At the PBEsol level, the (11-20) B2AlAsSb2 surface (P3m1, trigonal) (3.8 Å film) shows an avg. NN distance rNN of 2.159 Å, a z_max − z_min of the slab's atomic positions of 2.677 Å and a shortest nearest-neighbor distance of 2.017 Å.